Computed values

Crystal; Space group; System; Theory; Remark; Result; observed
FeSi; Pm-3m; +1% biaxial strain in the (110) plane; TPSS; -; "total energy per atom referenced to zero strain 2.747 meV/atom; mean in-plane normal stress in the tension-positive convention 4.253 GPa"; -
Al2InP3; P3m1; under biaxial strain of +1% in the (0001) plane, other dimensions fixed; HSE; -; calculated minimum direct band gap 2.675 eV; -
AlAuSSe; Pm; using the InAlSSe cell parameters; r²SCAN+D3(BJ); doubtful: a control may not isolate what it is meant to, or may not be quite as described; lowest zone-center optical phonon frequency (negative if imaginary) 14.34 cm-1; -
BiNY2; P4/nmm; -; PET-OMAD-S (machine-learned potential); -; lowest zone-center optical phonon frequency (negative if imaginary) 50.42 cm-1; -
Cs3NaSe; Pm-3m; -; GGA-PBEsol; -; "lowest zone-center optical phonon frequency (negative if imaginary) 20.90 cm-1; extraordinary minus ordinary refractive index 0.000"; -
HfSiTi; P4/nmm; uniaxial strain ε = +1.6% along [110]; r²SCAN; -; "density of states within about 0.2 eV of the Fermi energy 0.781 states/eV per atom; total energy per atom referenced to zero strain 2.782 meV/atom; uniaxial tensile stress (negative in compression) 3.393 GPa"; -
AgGa2Pt2; P-3m1; -; LDA; -; heat of formation -0.39 eV per atom; -
H2Rb2SSe; Pm; -; GGA-PBEsol; -; cell volume per atom 26.9 Å³ per atom; -
CrFe6Mo2Si3; Immm; -; r²SCAN; doubtful: it relaxed to a cell whose proportions differ from the given one's by over 8%; lowest zone-center optical phonon frequency (negative if imaginary) -192.3 cm-1; -
NbPt4W3; I4/mmm; -; r²SCAN+D3(BJ); -; cell volume per atom 15.3 Å³ per atom; -
HfMgPdZr; P4mm; -; mBEEF; -; "density of states within about 0.2 eV of the Fermi energy 0.540 states/eV per atom; Fermi velocity averaged over the Fermi surface 4.818 10⁵ m/s"; -
CaMgAu2Si; I-4m2; -; GGA-PBEsol; -; "lowest zone-center optical phonon frequency (negative if imaginary) 52.92 cm-1; basal-plane resistivity due to electron-phonon scattering at room temperature 26.13 μΩ·cm; ρc (phonon-limited, 300 K) 29.49 μΩ·cm; electron-phonon coupling constant λ 0.644; 300 K electron mean free path 4.710 nm"; -
CaCd2Cs2Se4; C2/m; (010) plane strained biaxially by -1%; LDA; -; calculated minimum direct band gap 1.285 eV; -
InS2SbSe; P2_1/m; -; optB88-vdW; -; cell volume per atom 27.5 Å³ per atom; -
CuHfSc2; P4/mmm; uniaxial strain ε = +1% along [001]; HSE; -; calculated VBM–CBM gap 0.00 eV; -
AlCu2InS4; I-42m; -; evGW@r²SCAN; -; calculated VBM–CBM gap 1.57 eV; -
AgCsF5; C2/m; -; PET-MAD-S 1.6 (machine-learned potential); -; cell volume per atom 17.6 Å³ per atom; -
Al2GaN3; P6_3mc; -; r²SCAN; -; "lowest zone-center optical phonon frequency (negative if imaginary) 92.67 cm-1; isotropic average of the lattice thermal conductivity tensor at room temperature 163.6 W/m·K; phonon thermal conductivity perpendicular to the c-axis at room temperature 197.1 W/m·K; lattice thermal conductivity parallel to c (300 K) 96.59 W/m·K; average κL at room temperature (isotopically pure) 172.0 W/m·K"; -
AuLaO2; R-3m; (0001) plane strained biaxially by +1%; BLYP; -; lowest zone-center optical phonon frequency (negative if imaginary) 76.92 cm-1; -
F6InSb; R-3; using the SbRhF6 cell parameters; evGW0@PBEsol; -; calculated VBM–CBM gap 5.57 eV; -
AuCdCsSe2; Cmme; (001) plane strained biaxially by +0.75%; r²SCAN; -; calculated minimum direct band gap 2.644 eV; -
HfZrO4; Pmn21; -; GGA-PBEsol; without LO-TO splitting; highest optical phonon frequency at Γ 689 cm-1; -
Bi2Te2Se; C2/m; -; r²SCAN+D3(BJ); -; "a-axis lattice constant 7.452 Å; b-axis lattice constant 4.301 Å; cell length c 10.58 Å; volumetric mass density 7.575 g/cm3; avg. NN distance rNN 3.050 Å; average distance d_avg from Se to the 6 nearest atoms 3.095 Å"; Bi2Te2Se (kawazulite, R-3m): density 7.5 g/cm³
AlPd2Y; P6_3/mmc; +3.38% [11-20]/[1-100] shear strain; r²SCAN; -; lowest zone-center optical phonon frequency (negative if imaginary) 74.05 cm-1; -